## NaSb2Sn2 (space group No. 160)
r2SCAN+rVV10 results
magnetization M: 0.00 μB/atom

## Mg3Pt5B (space group P-62m), (10-10) surface
DFT-r2SCAN results
surface formation energy: 1.56 J/m²

## Al3Cu2O6Rb (space group No. 11), spin polarization neglected
DFT-r2SCAN results
formation enthalpy: -2.36 eV/atom

## Mg38GeO40 (space group P2/m)
DFT-r2SCAN results
incompressibility: 163 GPa